Calculations on AlCrO3 (space group C2/c) with r2SCAN+U yield a modulus of rigidity (G) of 75 GPa and a Young's modulus of 196 GPa.
With r²SCAN, we obtain for sodium barium silicide (Na3Ba2Si2) (space group C2/m) a modulus of rigidity (G) of 8 GPa and a Young's modulus of 20 GPa.
Calculations on scandium cobalt phosphide (ScCoP) (space group Pnma) with r²SCAN yield a modulus of rigidity (G) of 102 GPa and a Young's modulus of 252 GPa.
Calculations on AgCuHgSiS4 (space group Pc) with r2SCAN+rVV10 yield a modulus of rigidity (G) of 21 GPa and a Young's modulus of 58 GPa.
With r2SCAN+rVV10, we obtain for the La-Co-Zn compound La3CoZn (space group C2/m) a modulus of rigidity (G) of 15 GPa and a Young's modulus of 41 GPa.
With r2SCAN+rVV10, we obtain for RbSeO2F (space group Pnma) a modulus of rigidity (G) of 11 GPa and a Young's modulus of 29 GPa.
Calculations on β-InSe (space group P63/mmc) with r2SCAN+rVV10 yield a modulus of rigidity (G) of 15 GPa and a Young's modulus of 38 GPa.
Calculations on vanadium(IV) oxide(B) with r2SCAN+U yield a modulus of rigidity (G) of 63 GPa and a Young's modulus of 169 GPa.
With r²SCAN, we obtain for Cd4ZnTe5 (space group I-4) a modulus of rigidity (G) of 16 GPa and a Young's modulus of 42 GPa.
Calculations on TaSe (space group R-3m) with r2SCAN+rVV10 yield a modulus of rigidity (G) of 28 GPa and a Young's modulus of 72 GPa.
With r²SCAN, we obtain for ScP3O9 (space group Cc) a modulus of rigidity (G) of 42 GPa and a Young's modulus of 97 GPa.
Calculations on Ta3Be2 (space group P4/mbm) with r²SCAN yield a modulus of rigidity (G) of 115 GPa.
With r²SCAN, we obtain for diniobium trioxide (Nb2O3) (space group C2/c) a modulus of rigidity (G) of 114 GPa and a Young's modulus of 294 GPa.
With r²SCAN, we obtain for TiMo2Si6 (space group C222) a modulus of rigidity (G) of 156 GPa and a Young's modulus of 370 GPa.
With r²SCAN, we obtain for the Mn-Zn compound MnZn8 (space group I4/mmm) a modulus of rigidity (G) of 32 GPa and a Young's modulus of 87 GPa.
With r²SCAN, we obtain for holmium iron oxide (Ho3FeO6) (space group R-3) a modulus of rigidity (G) of 66 GPa and a Young's modulus of 174 GPa.
With r²SCAN, we obtain for the Cu-Sn compound Cu23Sn6 (space group Fm-3m) a modulus of rigidity (G) of 33 GPa and a Young's modulus of 90 GPa.
With r2SCAN+U, we obtain for zirconium vanadium oxide (Zr15VO32) (space group P1) a modulus of rigidity (G) of 87 GPa and a Young's modulus of 228 GPa.
Calculations on CuBSeS (space group I212121) with r²SCAN yield a modulus of rigidity (G) of 60 GPa and a Young's modulus of 151 GPa.
With r²SCAN, we obtain for tristrontium diarsenate (Sr3(AsO4)2) (space group R-3m) a modulus of rigidity (G) of 44 GPa and a Young's modulus of 115 GPa.
Calculations on AgCu2SbSe4 (space group I-4) with r²SCAN yield a modulus of rigidity (G) of 18 GPa and a Young's modulus of 49 GPa.
Calculations on Cu2ZnSiSe3S (space group P1) with r2SCAN+rVV10 yield a modulus of rigidity (G) of 33 GPa and a Young's modulus of 87 GPa.
Calculations on Tl4MgCl6 (space group Im-3m) with r2SCAN+rVV10 yield a modulus of rigidity (G) of 11 GPa and a Young's modulus of 26 GPa.
With r²SCAN, we obtain for the Sr-Hg-Al compound SrHgAl (space group Pnma) a modulus of rigidity (G) of 29 GPa and a Young's modulus of 72 GPa.
Calculations on Cu2NiO3 (space group Pmmn) with r2SCAN+U yield a modulus of rigidity (G) of 61 GPa and a Young's modulus of 158 GPa.
With r²SCAN, we obtain for LiHo4Al3 (space group I4/mmm) a modulus of rigidity (G) of 40 GPa and a Young's modulus of 99 GPa.
Calculations on HfZrC2 (space group P4/mmm) with r2SCAN+rVV10 yield a modulus of rigidity (G) of 186 GPa and a Young's modulus of 445 GPa.
With r²SCAN, we obtain for Ho4BS3 (space group R-3m) a modulus of rigidity (G) of 58 GPa and a Young's modulus of 145 GPa.
Calculations on AgCuGa2Te2Se2 (space group C2) with r2SCAN+rVV10 yield a modulus of rigidity (G) of 22 GPa and a Young's modulus of 59 GPa.
Calculations on Mg2TeS (space group R3m) with r2SCAN+rVV10 yield a modulus of rigidity (G) of 16 GPa and a Young's modulus of 44 GPa.
With r2SCAN+rVV10, we obtain for Al2SeS2 (space group I41md) a modulus of rigidity (G) of 23 GPa and a Young's modulus of 57 GPa.
With r²SCAN, we obtain for the Hf-Ti-Ir compound HfTiIr (space group I4mm) a modulus of rigidity (G) of 84 GPa and a Young's modulus of 217 GPa.